DFT (PBE) predicts that TaAg3 (space group Pm-3m) (+3% uniaxial strain along [111]) has a lattice constant a of 4.180 Å, a density of 11.48 g/cm³, a mean distance to the nearest neighbour of 2.916 Å, a shortest distance from Ag to its first shell of neighbours of 2.916 Å, a longest distance from Ag to its first shell of neighbours of 2.994 Å and a mean transverse strain of -0.941 %. DFT (PBE) predicts that rhombohedral CoNi3Si8 (space group R-3m, No. 166) has a lattice constant a of 3.825 Å, a lattice constant c of 37.49 Å, a density of 4.822 g/cm³, a mean distance to the nearest neighbour of 2.322 Å, a shortest distance from Si to its first shell of neighbours of 2.286 Å and a longest distance from Si to its first shell of neighbours of 2.699 Å. PBE+D3(BJ) gives trigonal As2B3N6Y (space group P3m1, No. 156) (at 8 gigapascals) a lattice constant a of 2.693 Å, a lattice constant c of 19.61 Å, a density of 4.788 g/cm³, a mean distance to the nearest neighbour of 1.769 Å and a mean distance from the Y site to its 3 nearest neighbours of 2.111 Å. DFT (PBEsol) predicts that orthorhombic HfO8Ti2Zr (space group C222, No. 21) (uniaxial [001] strain of +0.8%) has a lattice constant a of 5.469 Å, a lattice constant b of 10.06 Å, a lattice constant c of 5.536 Å, a density of 5.383 g/cm³, a mean distance to the nearest neighbour of 1.979 Å and a shortest distance from Zr to its first shell of neighbours of 2.029 Å. r2SCAN meta-GGA predicts that orthorhombic CHf3N2 (space group Fmmm, No. 69) has a lattice constant a of 4.557 Å, a lattice constant b of 4.559 Å, a lattice constant c of 13.74 Å, a density of 13.39 g/cm³ and a mean distance to the nearest neighbour of 2.264 Å. PBE+U gives monoclinic Al2As4EuSr2 (space group C2/c, No. 15) a lattice constant a of 13.56 Å, a lattice constant b of 10.55 Å, a lattice constant c of 6.860 Å and a β of the conventional cell of 90.40 °. DFT-LDA gives BaCaVO4 (space group I4mm) a lattice constant a of 3.790 Å, a lattice constant c of 12.63 Å, a density of 5.350 g/cm³ and a mean distance to the nearest neighbour of 2.080 Å. DFT (PBE) predicts that monoclinic La2LuO6Y (space group Pm, No. 6) (uniaxial [100] strain of -3%) has a lattice constant a of 5.759 Å, a lattice constant b of 3.788 Å, a lattice constant c of 6.729 Å, a density of 7.215 g/cm³, a mean distance to the nearest neighbour of 2.267 Å and a shortest distance from Lu to its first shell of neighbours of 2.187 Å. DFT (PBE) predicts that monoclinic CoNi2RuSi8 (space group P2/m, No. 10) (biaxial ε∥ = -3%, (001) plane) has a lattice constant a of 6.907 Å, a lattice constant b of 3.713 Å, a lattice constant c of 6.564 Å, a density of 5.242 g/cm³, a mean distance to the nearest neighbour of 2.317 Å and a shortest distance from Si to its first shell of neighbours of 2.285 Å. PBE+D3(BJ) predicts that hexagonal HfS8W3 (space group P-6m2, No. 187) (biaxial ε∥ = -3%, (0001) plane) has a lattice constant a of 3.137 Å, a lattice constant c of 24.40 Å, a density of 7.875 g/cm³, a mean distance to the nearest neighbour of 2.419 Å, a shortest distance from Hf to its first shell of neighbours of 2.466 Å and a longest distance from Hf to its first shell of neighbours of 2.466 Å. DFT (PBEsol) predicts that tetragonal Ca5OSe4 (space group I4/mmm, No. 139) (at 2 gigapascals) has a lattice constant a of 4.019 Å, a lattice constant c of 27.80 Å, a density of 3.935 g/cm³, a mean distance to the nearest neighbour of 2.651 Å, a shortest distance from Se to its first shell of neighbours of 2.698 Å and a longest distance from Se to its first shell of neighbours of 3.078 Å. DFT (PBEsol) predicts that trigonal GeSi2 (space group P-3m1, No. 164) (biaxial ε∥ = -1.2%, (0001) plane) has a lattice constant a of 3.854 Å, a lattice constant c of 9.609 Å, a density of 3.460 g/cm³, a mean distance to the nearest neighbour of 2.371 Å, a shortest distance from Ge to its first shell of neighbours of 2.399 Å and a longest distance from Ge to its first shell of neighbours of 2.400 Å. DFT (PBE) gives cubic Lu3S4Sc (space group Pm-3m, No. 221) a lattice constant a of 5.350 Å, a density of 7.569 g/cm³ and a mean distance to the nearest neighbour of 2.675 Å. DFT (PBE) gives monoclinic CoPdPt2Si4 (space group Pm, No. 6) a lattice constant a of 5.450 Å, a lattice constant b of 3.508 Å, a lattice constant c of 5.995 Å, a density of 9.678 g/cm³, a mean distance to the nearest neighbour of 2.371 Å and a β of the conventional cell of 90.27 °. DFT (PBEsol) predicts that CdZn2O3 (space group Cm) (+2.4% biaxial strain in the (001) plane) has a lattice constant a of 17.77 Å, a lattice constant b of 3.394 Å, a lattice constant c of 5.736 Å, a density of 5.951 g/cm³, a mean distance to the nearest neighbour of 2.013 Å and a shortest distance from O to its first shell of neighbours of 1.943 Å. PBE+D3(BJ) gives monoclinic As4Cl3P3 (space group Pc, No. 7) (biaxial ε∥ = +1.5%, (001) plane) a lattice constant a of 3.736 Å, a lattice constant b of 10.11 Å, a lattice constant c of 13.20 Å, a density of 3.407 g/cm³, a mean distance to the nearest neighbour of 2.308 Å and a shortest distance from Cl to its first shell of neighbours of 2.247 Å.